{"formula": "monoclinic HfO2", "sg": "P2_1/c, No. 14", "case": "Fe substituting for Hf, charge +1, spin 5/2, about C1 symmetry, nucleus: O with 3 Hf at 2.04 to 2.17 Å, 4.01 Å from the atom with the most spin", "xc": "PBEsol on HSE06 geometries", "remark": "not a gapped ground state in this method", "¹⁷O isotropic hyperfine coupling constant [MHz]": -1.43, "b(¹⁷O) in A∥ = a + 2b [MHz]": -2.56, "C_Q(¹⁷O) [MHz]": 1.14, "∫(ρ↑ − ρ↓) dV over the atom's Voronoi cell [electrons]": 0.078}
{"formula": "α-quartz SiO2", "sg": "P3_221, No. 154", "case": "Ge substituting for Si, charge -1, spin 1/2, about C1 symmetry, nucleus: O with 2 Si at 1.60 to 1.63 Å, 3.29 Å from the atom with the most spin", "xc": "DD-PBE0 on HSE06 geometries", "remark": "a lower, rearranged state exists", "¹⁷O isotropic hyperfine coupling constant [MHz]": -13.8, "b(¹⁷O) in A∥ = a + 2b [MHz]": -1.20, "C_Q(¹⁷O) [MHz]": -5.77, "∫(ρ↑ − ρ↓) dV over the atom's Voronoi cell [electrons]": 0.025}
{"formula": "alpha-Al2O3", "sg": "R-3c", "case": "Mg on Al's site next to a vacancy of Al, charge -1, spin 1/2, about C1 symmetry, nucleus: O with 3 Al at 1.82 to 1.94 Å and 1 Mg at 1.94 Å, 2.69 Å from the atom with the most spin", "xc": "PBEsol on HSE06 geometries", "remark": "the ground state is unsure", "¹⁷O isotropic hyperfine coupling constant [MHz]": -2.57, "b(¹⁷O) in A∥ = a + 2b [MHz]": -4.68, "C_Q(¹⁷O) [MHz]": 1.99, "∫(ρ↑ − ρ↓) dV over the atom's Voronoi cell [electrons]": 0.027}
{"formula": "monoclinic InGaZnO4", "sg": "P2/m, No. 10", "case": "Zn–Al defect pair (Zn_{Ga}–Al_{Ga}), Ga and Zn ordered in rows, charge 0, spin 1/2, about Cs symmetry, nucleus: O with 1 Al at 1.84 Å and 2 Zn at 2.09 to 2.10 Å, with the most spin", "xc": "r2SCAN on HSE06 geometries", "remark": "in a test radical the isotropic part was over 25% off the all-electron value", "¹⁷O isotropic hyperfine coupling constant [MHz]": -78.6, "b(¹⁷O) in A∥ = a + 2b [MHz]": -92.2}